Computed values

1. Si(110) surface with each topmost Si atom bonded to one H atom, etch step Cl2(g) → Cl (on a further Si) + Cl (on the site's own Si and its neighbour H), with the surface's Si-H (the named bond) parted (the first reaction of Cl2 near the Si-H end group's bond of (*Si)(*SiH)2SiH), 1.25 nm² cell: r²SCAN+rVV10 TS bond distance of the Cl–Cl bond cleaved in the reaction 2.51 angstrom
2. Si0.5Ge0.5(100) 2×1 with a single Cl bonded to each dimer atom, etch step Cl2(g) → Cl (held as an anion, near the surface but with no covalent bond to it) + Cl (on the site's own Si and its neighbour Ge), with the surface's Si-Ge parted (the first reaction of Cl2 near the Si-Si back bond of (*Ge)(*GeCl)(*Si)SiCl), 1.22 nm² cell: r²SCAN+rVV10 (remark: one random arrangement of the alloy) Cl-Cl distance at the transition state, a bond that the reaction breaks 2.12 angstrom, lower bound on the magnitude of the transition-state imaginary frequency 79 1/cm